At the RPBE level, Pt/Co(0001) (single adatom, 1.5% biaxial compression) shows a shortest distance to an Co atom at the most stable adsorption site of 2.43 angstrom, an adsorption height at the most stable site, measured from the clean surface's topmost atom of 1.97 angstrom, a Bader charge at the preferred adsorption site of -0.48 e, an unsigned Hirshfeld spin moment of the adatom in its ground-state adsorption site of 0.57 μB and an energy cost of moving from the fcc to the hcp hollow of -0.116 eV.